Calculated properties

Cs2ScAlTe4 (C2) by PET-OMat-S (machine-learned potential) -> V/N 45 Å3/atom
Ba3Sc2Cu2O5Se2 (I4/mmm) by DFT (PBEsol) -> formation energy per atom -2.5 eV per atom
Sr5Mg (P4/mmm) by DFT (PBEsol) -> minimum optical phonon frequency ω_min at the Γ point (imaginary modes negative) 43.94 cm^-1
Mg3Zn2In (P4/mmm) by OFR2 -> V/N 19 Å3/atom